Task: estimate the DFT-HSE06 result for the MgPb2Se3 (10-10) surface in P-3m1, No. 164 (3.6 Å thick layer).
Answer: calculated bandgap 1.55 eV

Q: What does DFT-r2SCAN give for a neutral vacancy on the Mg sublattice (V_Mg) in MgTi2C in P6_3/mmc, No. 194 (32-atom simulation cell, with respect to the elemental phases)?
A: The formation enthalpy is 1.84 eV.

Task: estimate the HSE12s result for the IrCo4Ni3 (11-20) surface in P3m1, No. 156 (6.3 Å thick layer) (remark: doubtful: the cells may be in different spin or electronic states, so their differences needn't come from the stated change).
Answer: DOS within ~0.2 eV of EF 0.160 states/eV per atom, spin polarization near EF 38.74 % and highest spin magnetic moment among all atomic sites 2.436 μ_B

Q: What does DFT-HSE06 give for a (110) film of Ta3Nb4Rh (about 9 Å thick, with Mo for the outermost Nb)?
A: The E_vac − EF is 4.65 eV.

Task: estimate the TASK result for the Sr2MgAu (110) surface in P4/mmm, No. 123 (16.1 Å thick layer).
Answer: DOS within ~0.2 eV of EF 0.710 states/eV per atom

Task: estimate the DFT-PBEsol result for TiNi2Pd in P4/mmm, No. 123 (remark: doubtful: the average over energy may be far from the value at the Fermi level itself, and can even change the other way).
Answer: DOS within ~0.4 eV of EF 0.820 states/eV per atom

Q: What does mBEEF give for a neutral vacancy on the Sn sublattice (V_Sn) (next to 2 Ag, 1 Au and 3 Pd) in Pd2AuAgSn4 in P2/m, No. 10 (32-atom simulation cell, with respect to the elemental phases) (remark: doubtful: it includes the strain energy of another functional's geometry)?
A: The formation enthalpy is 1.73 eV.

Task: estimate the r2SCAN+SOC result for Ta11W in Cmmm, No. 65.
Answer: DOS within ~0.4 eV of EF 1.198 states/eV per atom